| Compound | System | Method | Remark | Initial-state contribution to the In 1s binding energy shift from the average over In atoms in the defect-free film [eV] | In 1s binding energy shift in the initial-state approximation, relative to the same atom without the defect [eV] |
|---|---|---|---|---|---|
| amorphous In-Ga oxide (In:Ga = 1:1) | In atom (with a share of the trapped electrons; neighbours O at 2.21, 2.21, 2.24 and 2.50 Å; H at 2.03 Å; nearest metal Ga at 2.71 Å; 1.71 Å from the defect) at an O vacancy with one H 2.1 Å away (charge -1; as H on metal; the missing O was bonded to 1 In and 2 Ga; the metals nearest to the vacant site are Ga at 1.4 Å, In at 1.7 Å, Ga at 2.5 Å, Ga at 3.4 Å and Ga at 3.4 Å) | r2SCAN | not checked against measurements; a learned potential made the glass; the structure isn't a minimum in HSE06; metals trap two of the electrons, and in HSE06 such forms are almost never as stable as charge +1; without the cell's charged background, about 0.2 eV higher per unit of positive charge; with the core hole its sign may differ | 0.24 | 0.06 |
| amorphous In-Zn oxide (In:Zn = 1:1) | In atom (bonded to 6 O; to 5 O without the defect; 2.04 Å from the defect) at an O vacancy with one H 4.2 Å away (charge +1; as H on metal; the missing O was bonded to 3 In and 1 Zn; the metals nearest to the vacant site are In at 2.0 Å, In at 2.3 Å, In at 2.5 Å, Zn at 2.6 Å and Zn at 2.6 Å) | r2SCAN | not checked against measurements; a learned potential made the glass; without the cell's charged background, about 0.2 eV higher per unit of positive charge; with the core hole its sign may differ | -0.24 | -0.52 |
| amorphous InGaZnO4 quenched at 3 K/ps | In atom (bonded to 7 O; 3.97 Å from the defect) at an O vacancy holding one H (charge +1; as H on metal; the missing O was bonded to 2 In and 2 Zn; nearest metals Zn at 1.9 Å, In at 2.0 Å, Zn at 2.3 Å, In at 2.4 Å and Ga at 3.4 Å) | r2SCAN | not checked against measurements; a learned potential made the glass; without the cell's charged background, about 0.2 eV higher per unit of positive charge; with the core hole its sign may differ | 0.55 | 0.07 |
| amorphous In-Zn mixed oxide with a molar In-to-Zn ratio of 2:1 | In atom (bonded to 6 O; 2.48 Å from the defect) at interstitial H (charge -1; as a hydroxyl; nearest metals In at 2.5 Å, Zn at 2.5 Å, In at 2.6 Å, In at 2.7 Å and In at 3.0 Å) | r2SCAN | not checked against measurements; a learned potential made the glass; it may ionize in a larger cell; metals trap two of the electrons, and in HSE06 such forms are almost never as stable as charge +1; without the cell's charged background, about 0.2 eV higher per unit of positive charge; with the core hole its sign may differ | -0.03 | -0.20 |